{"compound": "Cu1 N16 Pt7", "space_group": "R-3, #148", "method": "r2SCAN", "shear modulus [GPa]": 175, "Young's modulus of elasticity [GPa]": 436}
{"compound": "Se3 Si1 Y1", "space_group": "P21/c, #14", "method": "r2SCAN+rVV10", "shallow-acceptor binding energy (hydrogenic effective-mass model) [meV]": 74.9, "acceptor Bohr radius [Å]": 6.4, "static dielectric constant for point-charge screening": 15.2}
{"compound": "Cu2 In5 Sc1", "space_group": "Cmcm, #63", "method": "r2SCAN", "cell volume per atom [Å³/atom]": 20.7}
{"compound": "Sc3 Tc1 (21-32)", "space_group": "P63/mmc, #194", "method": "r2SCAN", "remark": "perhaps lowered by a distortion", "surface energy σ [J/m2]": 1.19}